Calculated properties

## Ca1 Ga1 Ge1 Mn3 in #187
r2SCAN results
net spin moment: 0.00 μB per atom

## Mo1 O7 W2 in #14
r2SCAN+U+rVV10 results
average volume per atom: 11.8 Å3/atom

## O6 Ti1 V1 Zr1 in #29
r2SCAN results
mass density: 5.11 g/cc
energy relative to the most stable decomposition products: 11 meV/atom
cohesive energy (E_coh): 6.79 eV per atom

## TiRu3O6 in P-1
r2SCAN+U results
ΔEf: -1.66 eV per atom

## Fe1 In1 O3 in #160
r2SCAN+U results
max. atomic moment: 3.83 μB
net magnetization: 0.00 T
ferromagnetic stabilization energy relative to the lowest competing magnetic order: -197.7 meV per magnetic atom

## Au2 Ru1 Se3 in #12
r2SCAN+rVV10 results
net spin moment: 0.00 μB per atom

## MnFeRu4Sn2 in P4/mmm
r2SCAN results
average volume per atom: 14.9 Å3/atom

## Na2W4O13 in P21
r2SCAN results
theoretical smallest direct band-gap energy Eg,dir: 2.77 eV

## Co3In2P4 in Pmc21
r2SCAN+rVV10 results
max. atomic moment: 0.35 μB
net magnetization: 0.00 T
absolute value of the spin polarization at EF: 0.00 %
ferromagnetic stabilization energy relative to the lowest competing magnetic order: -4 meV per magnetic atom

## Ta2ON2 in Pca21
r2SCAN results
ΔEf: -1.81 eV per atom

## Cr1 Cu1 O4 Ti1 in #157
r2SCAN+U results
ΔEf: -2.36 eV per atom

## Ca1 H8 Y3 in #221
r2SCAN results
mass density: 3.63 g/cc
energy relative to the most stable decomposition products: 21 meV/atom
cohesive energy (E_coh): 3.51 eV per atom
DOS at EF: 0.26 per eV per atom

## Co7 Pt1 in #42
r2SCAN results
modulus of elasticity in shear: 93 GPa
Young's modulus E: 245 GPa

## Co18 H24 Lu13 in #123
r2SCAN results
ΔEf: -0.47 eV per atom

## CmPS₃ in #11
r2SCAN+rVV10 results
mass density: 6.11 g/cc
energy relative to the most stable decomposition products: 54 meV/atom
cohesive energy (E_coh): 4.65 eV per atom

## Pt1 Se5 Y2 in #164
r2SCAN+rVV10 results
net spin moment: 0.00 μB per atom

## TiV2C2 in Immm
r2SCAN results
bulk modulus B: 213 GPa

## Ge1 Te6 Y2 Zr1 in #3
r2SCAN+rVV10 results
ΔEf: -1.13 eV per atom

## In5 Sr1 V3 in #73
r2SCAN results
theoretical bandgap: 0.00 eV

## FeNi2Sn3 in Cmmm, double counting: fixed, bands: pbesol, kelvin: 600
PBEsol+DMFT at 600 K with a fixed double counting, paramagnetic results
gap in the paramagnetic DMFT spectral function: 0.0 eV
DMFT mass enhancement: 1.66
γ_DMFT per f.u.: 15.0 mJ/(mol K²)
maximum persistent local magnetic moment along one axis in the paramagnetic state (DMFT): 0.81 μB
largest equal-time local moment along one axis in DMFT: 1.93 μB

## La2PtGe2 in P42mc
PBEsol results
net spin moment: 0.00 μB per atom

## BaNiN in Pnma, double counting: fixed, bands: pbesol, kelvin: 600
PBEsol+DMFT at 600 K with a fixed double counting results
magnetic-ion contribution to the states at the poorer edge of the DMFT gap (0 if there is no gap or a wide band sets it): 0.00 %

## Ge1 Os1 Re3 Tc5 in #31
r2SCAN results
bulk modulus B: 330 GPa

## Ga2 O3 Sn2 in #194
r2SCAN+rVV10 results
mass density: 6.41 g/cc
energy relative to the most stable decomposition products: 287 meV/atom
cohesive energy (E_coh): 4.32 eV per atom
DOS at EF: 0.20 per eV per atom